Computed values

compound  symmetry  method  elastic constant (C44) [GPa]  elastic constant (C55) [GPa]  elastic constant (C66) [GPa]  elastic constant (C15) [GPa]  elastic constant (C25) [GPa]  elastic constant (C35) [GPa]
MgMn2Br6  C2/m, No. 12  r2SCAN+U+rVV10  13.0  17.0  14.3  6.7  5.1  11.0
MgCrP2O7  C2, No. 5  r2SCAN+U  95.7  75.6  47.3  16.7  29.6  40.9